With HSE06 ΔSCF on r2SCAN+rVV10 geometries, we obtain for a Si atom (in I3Si; bonded to 3 I, and to O of the surface) of reacted SiI4 (split into I3Si (on Al and O) and I (on Al)) on pristine α-Al$_{2}$O$_{3}$(0001) (θ = 0.73 nm⁻²) (remark: its lab check passed, but had no case like this; other products may be lower) a core-level Si 2p3/2 binding energy (from the vacuum level of the adsorbate-free surface, calibrated to one measured line) of 108.00 eV.

With PBEsol ΔSCF on r2SCAN+rVV10 geometries, we obtain for a Si atom (in ClSi; bonded to Cl, and to Ni and 2 Si of the surface) of reacted SiCl2 (split into ClSi (on Ni and Si) and Cl (on Si)) on bare NiSi (010) substrate (Pnma axes, b < a, c) (θ = 0.89 nm⁻²) (remark: its lab check passed, but had no case like this; the thin slab distorts; the surface is metastable, as it has a lower form; other products may be lower) a core-level Si 2p3/2 binding energy (from the Fermi level, calibrated to one measured line) of 99.90 eV and a core-level Si 2p3/2 binding-energy shift (relative to the substrate's own line) of 0.14 eV.

Calculations on a surface Si atom (bonded to H and 2 Si, and to O of the adsorbate; 0.1 Å above the adsorbate-free surface's top heavy atom) beside reacted SO2 (inserted into a surface Si-Si bond) on Si(100)-(2×1), with one H on each dimer atom (coverage 0.85 per nm²) with HSE06 ΔSCF on r2SCAN+rVV10 geometries (remark: its lab check passed, but had no case like this; other products may be lower) yield a core-level Si 2p3/2 binding energy (from the vacuum level of the adsorbate-free surface, calibrated to one measured line) of 105.08 eV and a core-level Si 2p3/2 binding-energy shift (relative to the substrate's own line) of 1.17 eV.

Calculations on a surface Si atom (bonded to 2 Si and 4 Ti, and to S of the adsorbate; 0.1 Å above the adsorbate-free surface's top heavy atom) beside reacted H2S (split into SH (on Si and Ti) and H (on Si and Ti)) on bare C54-TiSi2(001) (coverage 0.64 per nm²) with PBEsol ΔSCF on r2SCAN+rVV10 geometries (remark: its lab check passed, but had no case like this; the thin slab distorts; the surface is metastable, as it has a lower form; other products may be lower) yield a core-level Si 2p3/2 binding energy (from the Fermi level, calibrated to one measured line) of 99.80 eV and a core-level Si 2p3/2 binding-energy shift (relative to the substrate's own line) of 0.64 eV.